Simulation summary

r2SCAN gives AuVTi$_2$ (space group Ama2) a net spin moment of 0.00 μ_B/atom.
r2SCAN with spin–orbit coupling predicts that TlAsF$_4$ (space group C2) has a valence-band spin splitting of 1 meV, a conduction-electron spin splitting of 13 meV and a conduction band spin splitting parameter α$_c$ of 0.20 eV Å.
r2SCAN+rVV10 predicts that AgGaP2S6 (space group C2) has an in-plane conduction-band effective mass of 0.39 m0, an electron DOS mass m$_{de}$ of 0.40 m0, an effective DOS N$_c$ (T = 300 K) of 6.4e+18 per cm³, an energy separation to the next conduction band of 1.85 eV, a valence-band hole effective mass of 1.1 m0 and an effective mass of holes within the layers of 0.88 m0.
r2SCAN gives Ba4Au2Zn (space group Cm) a total spin magnetic moment with spin-orbit coupling of 0.12 μB per formula unit.
r2SCAN predicts that SnTi$_2$N (space group P6$_3$/mmc) has an elastic constant C$_{11}$ of 229 GPa, an elastic constant C$_{12}$ of 78.8 GPa, an elastic constant C$_{13}$ of 94.9 GPa, an elastic constant C$_{33}$ of 279 GPa and an elastic constant C$_{44}$ of 87.2 GPa.
r2SCAN gives SnB$_5$O$_7$F$_3$ (space group Cmc2$_1$) a K/G of 1.57, a longitudinal sound velocity of 4.83 km/s, a shear-wave speed c$_s$ of 2.83 km/s, a Debye velocity of 3.14 km/s, a T$_D$ of 421 K and a glass limit of κ$_{lat}$ of 1.2 W/(m·K).
r2SCAN gives BiAu$_{14}$Ca$_3$ (space group P3m1) a ħω_p of 2.65 eV, a root-mean-square Fermi velocity of 4.44 ×10⁵ m/s, a product of electrical resistivity ρ and carrier mean free path λ of 35.8 ×10⁻¹⁶ Ω m², a minimum plasma frequency of 2.26 eV, an ω$_p$,max of 2.82 eV and a ρ × λ (best axis) of 32.7 ×10⁻¹⁶ Ω m².
r2SCAN gives Cd$_2$Cs$_3$F$_7$ (space group I4/mmm) an electron DOS mass m$_{de}$ of 0.50 m0, an effective DOS N$_c$ (T = 300 K) of 8.8e+18 per cm³, an energy separation to the next conduction band of 1.13 eV, a valence-band hole effective mass of 2.3 m0, a DOS effective mass m*$_{DOS}$ (holes) of 9.8 m0 and an effective valence band density of states (300 K) of 7.7e+20 per cm³.
r2SCAN gives ZnAu$_4$Cu$_3$ (space group I4/mmm) a shortest Cu–Au distance of 2.68 Å and a shortest Au–Zn distance of 2.71 Å.
r2SCAN predicts that Pd$_3$Mo (space group I4/mmm) has a magnetisation μ$_{0M}$ of 0.12 T and an electron spin polarisation at ε$_F$ of 13 %.
r2SCAN gives GaHf$_4$Sb (space group P4/mcc) a R at λ = 450 nm of 47 %, a R at λ = 550 nm of 47 %, a R at λ = 633 nm of 48 % and a R at λ = 650 nm of 49 %.
GW (G0W0@r2SCAN) gives scheelite-type barium tungsten oxide a calculated direct band gap of 7.42 eV, a quasiparticle residue at the top of the valence band of 0.77, a QP weight at the CBM of 0.82, a calculated band gap including spin-orbit coupling of 7.31 eV and a calculated smallest direct gap including spin–orbit coupling (SOC) of 7.38 eV.